Computed values

monoclinic HfO2(010) between TiN(001) electrodes with 3.7 more O per nm², Ti atom (bonded to 4 N at 1.96 to 2.12 Å and 1 O at 2.09 Å; 3.2 Å from the defect's centre; in the electrode's outer plane) at Al on N's site (2.4 Å into the monoclinic HfO2(010) from the electrode's outer plane) in a stack
functional: r²SCAN ΔSCF
remark: atoms' shifts narrowly missed their lab check; one small model of the interface; includes a wider rearrangement of the stack; atoms move off their sites
change in the same atom's Ti 2p binding energy on introducing the defect: -0.62 eV